Simulation summary

Compound & Symmetry & Case & Theory & Surface energy σ [J/m2] \\
\hline
tetragonal CeRuAsO(101) & P4/nmm & t_film = 10.8 Å & PBEsol+SOC & 1.64 \\